Task: estimate the r2SCAN meta-GGA result for amorphous Al49Si19La18Hf14 oxynitride with 23% N (remark: a learned potential made the glass).
Answer: zero-frequency dielectric constant 14.508

Q: What does r2SCAN meta-GGA give for Ge₁₈Si₂₅Sb₈Se₄₉ glass (at.%) (remark: a learned potential made the glass)?
A: The zero-frequency dielectric constant is 11.505.